DFT results

compound	case	method	mean bond length from La to the ligand's sulfuryl O [Å]	average La–O distance to the coordinated water molecules [Å]	no. of H-bonds donated to outer H₂O	n_HB accepted from outer-shell waters
[La(SO4)(H2O)7]+ in aqueous media	capped square antiprismatic, singlet, ligand bound by 2 sulfuryl O; ligand, in any protonation state: sulfate	B3LYP-D4/C-PCM with 12 explicit outer waters	2.651	2.693	13	10